Calculated properties

Formula, Symmetry, System, Theory, Remark, Formation energy [eV]
Cd6HgTe7, R3m, "neutral Cd vacancy (site 5 of 6), 42-atom cell, from the pure elements", vdW-DF-cx, doubtful: it includes the strain energy of another functional's geometry, 2.41
Ga2 Mg1 O6 Sn1, P-3m1, "neutral Mg-on-Ga antisite defect, 40-atom cell, μi = μi(pure element)", hybrid DFT (HSE06), doubtful: it includes the strain energy of another functional's geometry, 1.00
Hf2 Ni9 Pd1, P4/mmm, "neutral vacancy on the Ni sublattice (site 3 of 4), 48-atom cell, μi = μi(pure element)", DFT (r2SCAN), -, 1.48
Ge1 Li1 Lu1 Ni1, F-43m, "neutral vacancy on the Lu sublattice, 32-atom cell, μi = μi(pure element)", DFT (r2SCAN), doubtful, 0.44
Ca4 Ga3 Mg1, P4/mmm, "neutral vacancy on the Ga sublattice (site 2 of 3), 32-atom cell, μi = μi(pure element)", hybrid DFT (HSE06), doubtful: it includes the strain energy of another functional's geometry, 1.59
Hf5 S6 Se2 Te2, Cm, "neutral vacancy on the S sublattice (site 3 of 6), 30-atom cell, μi = μi(pure element)", r²SCAN+D3(BJ), -, 4.55
Au3 Ga2 Y1, P-1, "neutral Y-on-Au antisite defect (next to 3 Au, 5 Ga and 2 Y), 24-atom cell, μi = μi(pure element)", DFT-LDA, doubtful: it includes the strain energy of another functional's geometry, -0.20
Ba2 O13 Zr6, C2/m, "neutral Li in an interstitial position, 42-atom cell, μi = μi(pure element)", SevenNet-0 (machine-learned potential), doubtful: it relaxed to a cell whose proportions differ from the given one's by over 8%, 0.83
Hf3 S2 Se8 Ti2, P3m1, "neutral vacancy on the Ti sublattice (next to 6 Se), 45-atom cell, μi = μi(pure element)", HSE06+D3(BJ), doubtful: it includes the strain energy of another functional's geometry, 5.29
SnGe5Si2, Pm, "neutral Si-on-Sn antisite, 32-atom cell, from the pure elements", PET-MAD-S 1.6 (machine-learned potential), -, -0.32
Ca1 Cu1 Ge2 Pt1, I-4m2, "neutral vacancy on the Ge sublattice, 25-atom cell, μi = μi(pure element)", hybrid DFT (HSE06), doubtful: it includes the strain energy of another functional's geometry, 1.45
Mo1 Ta1 W2, Imm2, "neutral W-on-Mo antisite defect, 36-atom cell, μi = μi(pure element)", DFT (r2SCAN), -, 0.04
Au2 Ba4 O8 Sr1, I4/mmm, "neutral native Sr interstitial, 30-atom cell, μi = μi(pure element)", DFT (r2SCAN), doubtful, 0.02
Hf3 Se4 Te2, C2/m, "neutral vacancy on the Hf sublattice (next to 3 Se and 3 Te), 27-atom cell, μi = μi(pure element)", rVV10, -, 4.21
Al1 Pt7, Fm-3m, "neutral vacancy on the Al sublattice, 32-atom supercell, Al-rich conditions", DFT (PBEsol), doubtful, 3.01
In1 N7 Sc5 Y1, R3m, "neutral vacancy on the Sc sublattice (site 4 of 5), 42-atom cell, μi = μi(pure element)", DFT (PBEsol), doubtful, 9.73
YZr2Cu9, R-3m, "neutral Y-on-Zr antisite, 36-atom cell, from the pure elements", AM05, doubtful: it includes the strain energy of another functional's geometry, -0.10
B1 Nb1 Se1, R-3m, "neutral vacancy on the Se sublattice, 24-atom cell, μi = μi(pure element)", r²SCAN+D3(BJ), -, 2.58
As3 Ni4 Y2 Zn1, P-4m2, "neutral native Ni interstitial, 30-atom cell, μi = μi(pure element)", DFT-LDA, doubtful: it includes the strain energy of another functional's geometry, 1.40
As3 S1 Sc8 Te4, R-3m, "neutral H in an interstitial position, 32-atom cell, μi = μi(pure element)", r²SCAN+SOC, -, 0.51
Cu1 Mg2 Pt5, I4/mmm, "neutral Cu-on-Mg antisite defect, 32-atom cell, μi = μi(pure element)", DFT (r2SCAN), -, 1.86
Cu1 Ni1 Zr4, P4/mcc, "neutral Cu-on-Zr antisite defect, 24-atom cell, μi = μi(pure element)", BEEF-vdW, doubtful: it includes the strain energy of another functional's geometry, 0.57
Sc3Ni8Sn, Cm, "neutral Sc-on-Ni antisite (site 2 of 4), 36-atom cell, from the pure elements", SCAN+rVV10, doubtful: it includes the strain energy of another functional's geometry, 1.12
Mo2 Ta1 Ti2, R-3m, "neutral Ta-on-Ti antisite defect, 35-atom cell, μi = μi(pure element)", r²SCAN+rVV10, -, 0.00